Compound, System, Theory, Remark, Result
"InGaZnO4 (amorphous, low density, 5.24 g/cm³)", "O atom (bonded to 1 Ga and 2 Zn; 2.80 Å from the defect) at an O vacancy holding one H (charge +1; as H on metal; the missing O was bonded to 2 Ga and 1 Zn; nearest metals Ga at 1.9 Å, Zn at 2.7 Å, Ga at 3.1 Å, Zn at 3.2 Å and Ga at 3.3 Å)", HSE06 on r2SCAN geometries, such values missed their lab check; a learned potential made the glass, C_Q(¹⁷O) 5.82 MHz
amorphous phase of In-Ga-Zn-O with 1:1:4 cation stoichiometry, "O atom (bonded to 2 In and 1 Zn at 1.93 to 2.12 Å), quenched structure 1, no defects", r2SCAN with semicore states, such values missed their lab check; a learned potential made the glass, C_Q(¹⁷O) 4.60 MHz
Ga-Zn-O in the amorphous phase (Ga:Zn at. ratio 1:2), "O atom (neighbours Ga at 1.86 Å (which has 4 O), Zn at 2.01 Å (4 O), Zn at 2.01 Å (4 O), Zn at 2.18 Å (4 O); 2.73 Å from the defect) at an O vacancy (charge +2; the missing O was bonded to 4 Zn; nearest metals Zn at 2.1 Å, Zn at 2.4 Å, Zn at 2.5 Å, Zn at 2.9 Å and Ga at 3.0 Å)", HSE06 on r2SCAN geometries, "such values missed their lab check; a learned potential made the glass; includes a lasting rearrangement of the glass; the sign means little, as η is near 1", C_Q(¹⁷O) 2.76 MHz; asymmetry parameter η of the electric field gradient tensor 0.97
amorphous In-Ga-Zn oxide (In:Ga:Zn = 1:3:2), "O atom (bonded to 1 In and 3 Zn at 2.01 to 2.12 Å), defect-free, quenched sample 4", HSE06 on r2SCAN geometries, such values missed their lab check; a learned potential made the glass, C_Q(¹⁷O) -3.40 MHz
Ga-Zn-O in the amorphous phase (Ga:Zn at. ratio 1:5), "O atom (bonded to 4 Zn; 3.57 Å from the defect) (the lower in coupling of 2 such) at an O vacancy (charge 0; the missing O was bonded to 4 Zn; nearest metals Zn at 1.5 Å, Zn at 1.7 Å, Zn at 2.0 Å, Zn at 2.1 Å and Zn at 2.8 Å)", LAK on r2SCAN geometries, such values missed their lab check; a learned potential made the glass, C_Q(¹⁷O) -1.26 MHz
amorphous phase of In-Ga-Zn-O with 3:2:1 cation stoichiometry, "O atom (bonded to 2 In, 1 Ga and 1 Zn; 3.28 Å from the defect) at an O vacancy (charge +2; the missing O was bonded to 2 In and 2 Ga; nearest metals In at 2.2 Å, Ga at 2.2 Å, Ga at 2.3 Å, In at 2.4 Å and In at 3.0 Å)", HSE06 on r2SCAN geometries, "such values missed their lab check; a learned potential made the glass; includes a lasting rearrangement of the glass; the sign means little, as η is near 1", C_Q(¹⁷O) 2.37 MHz
amorphous phase of In-Ga-Zn-O with 4:1:1 cation stoichiometry, "O atom (bonded to 3 In and 1 Zn; 3.90 Å from the defect) at interstitial H (charge -1; as a hydroxyl; nearest metals In at 2.3 Å, Zn at 2.4 Å, In at 2.6 Å, In at 2.7 Å and In at 3.4 Å)", LAK on r2SCAN geometries, "such values missed their lab check; a learned potential made the glass; it may ionize in a larger cell; metals trap two of the electrons, and in HSE06 such forms are almost never as stable as charge +1; includes a lasting rearrangement of the glass", C_Q(¹⁷O) 1.97 MHz
amorphous phase of In-Ga-Zn-O with 2:1:1 cation stoichiometry, "O atom (bonded to 2 In and 1 Ga at 1.82 to 2.17 Å) (the lower in coupling of 2 such), quenched structure 5, no defects", LAK on r2SCAN geometries, such values missed their lab check; a learned potential made the glass, C_Q(¹⁷O) 4.31 MHz
amorphous In-Ga-Zn oxide (In:Ga:Zn = 5:1:3), "O atom (bonded to 3 In and 1 Zn at 2.07 to 2.23 Å), defect-free, quenched sample 3", r2SCAN with semicore states, such values missed their lab check; a learned potential made the glass, C_Q(¹⁷O) 2.12 MHz
In-Ga-O in the amorphous phase (In:Ga at. ratio 3:1), "O atom (bonded to 2 In and 1 Ga; to 3 In and 1 Ga without the defect; 2.95 Å from the defect) at an O vacancy (charge +2; the missing O was bonded to 2 In and 1 Ga; nearest metals In at 2.4 Å, In at 2.5 Å, Ga at 3.0 Å, In at 3.2 Å and Ga at 3.4 Å)", LAK on r2SCAN geometries, such values missed their lab check; a learned potential made the glass, C_Q(¹⁷O) 3.70 MHz
In-Ga-O in the amorphous phase (In:Ga at. ratio 1:2), "O atom (bonded to 1 In and 2 Ga; 2.90 Å from the defect) at an O vacancy holding two H (charge 0; as two H on metals; the missing O was bonded to 1 In and 2 Ga; nearest metals Ga at 1.9 Å, In at 2.4 Å, In at 3.1 Å, Ga at 3.3 Å and Ga at 3.4 Å)", LAK on r2SCAN geometries, such values missed their lab check; a learned potential made the glass; includes a lasting rearrangement of the glass, C_Q(¹⁷O) 5.43 MHz
amorphous phase of In-Ga-Zn-O with 3:1:1 cation stoichiometry, "O atom (bonded to 3 In and 1 Zn; to 4 In without the defect; 3.69 Å from the defect) at interstitial H (charge -1; as a hydroxyl; nearest metals In at 2.7 Å, In at 2.8 Å, In at 2.9 Å, Ga at 2.9 Å and Zn at 3.1 Å)", LAK on r2SCAN geometries, "such values missed their lab check; a learned potential made the glass; it may ionize in a larger cell; metals trap two of the electrons, and in HSE06 such forms are almost never as stable as charge +1; includes a lasting rearrangement of the glass", C_Q(¹⁷O) -1.94 MHz
amorphous phase of In-Ga-Zn-O with 2:1:3 cation stoichiometry, "O atom (bonded to 2 In and 2 Zn; 2.66 Å from the defect) at an O vacancy (charge +2; the missing O was bonded to 1 In, 1 Ga and 2 Zn; nearest metals Zn at 2.1 Å, Zn at 2.2 Å, In at 2.4 Å, Ga at 2.5 Å and In at 3.0 Å)", HSE06 on r2SCAN geometries, such values missed their lab check; a learned potential made the glass, C_Q(¹⁷O) -2.84 MHz
amorphous phase of In-Ga-Zn-O with 2:1:2 cation stoichiometry, "O atom (neighbours Ga at 1.90 Å (which has 3 O), In at 2.21 Å (5 O), In at 2.35 Å (6 O), In at 2.41 Å (6 O); 2.64 Å from the defect) at interstitial H (charge -1; as H on metal; nearest metals Ga at 1.6 Å, Ga at 2.1 Å, Zn at 2.9 Å, Ga at 3.2 Å and Ga at 3.2 Å)", LAK on r2SCAN geometries, such values missed their lab check; a learned potential made the glass; usually not the lowest form at this charge, C_Q(¹⁷O) -3.45 MHz; asymmetry parameter η of the electric field gradient tensor 0.13
In-Zn-O in the amorphous phase (In:Zn at. ratio 1:1), "O atom (bonded to 1 In and 3 Zn; 2.36 Å from the defect) at interstitial H (charge +1; as a hydroxyl; nearest metals Zn at 2.3 Å, Zn at 2.5 Å, In at 2.6 Å, Zn at 2.9 Å and In at 2.9 Å)", HSE06 on r2SCAN geometries, such values missed their lab check; a learned potential made the glass, C_Q(¹⁷O) -1.25 MHz
amorphous In-Ga-Zn oxide (In:Ga:Zn = 1:1:2), "O atom (bonded to 1 Ga and 2 Zn; 2.48 Å from the defect) at interstitial H (charge -1; as H on metal; nearest metals Ga at 1.7 Å, In at 1.9 Å, Zn at 2.7 Å, In at 3.1 Å and Zn at 3.2 Å)", HSE06 on r2SCAN geometries, such values missed their lab check; a learned potential made the glass; usually not the lowest form at this charge, C_Q(¹⁷O) 5.27 MHz